DFT results

YAgCuIn (space group F-43m), (110) surface, 4.8 Å film; r²SCAN; density of electronic states g(E) within roughly 0.2 eV on either side of the Fermi level: 0.493 states/eV per atom